Simulation summary

compound & space group & theory & energy of formation [eV per atom] \\
\hline
RbKIn2Cl8 & I-4, #82 & r2SCAN+rVV10 & -1.75 \\
La2Ti3O9 & P21 & r²SCAN & -3.49 \\